r2SCAN run on strontium calcium yttrium oxide SrCaY4O8 in Amm2, under biaxial strain of +1.2% in the (001) plane finished: E_strain = 2.794 meV/atom, average in-plane stress (σxx + σyy)/2 (tensile > 0) = 2.757 GPa
PBEsol run on Hg2Zn3S2Te3 in R3m, -3% uniaxial strain along [1-100] finished: E_strain = 3.692 meV/atom, σ (uniaxial, tension positive) = -1.491 GPa
WC run on Li4NCl in R-3m, under biaxial strain of -1.5% in the (10-10) plane finished: E_strain = 1.844 meV/atom, average in-plane stress (σxx + σyy)/2 (tensile > 0) = -1.429 GPa
EAM (force field) run on intermetallic Ag4Au4Al in Cm, +2% biaxial strain parallel to (001), zero out-of-plane strain finished: E_strain = 10.26 meV/atom, average in-plane stress (σxx + σyy)/2 (tensile > 0) = 4.546 GPa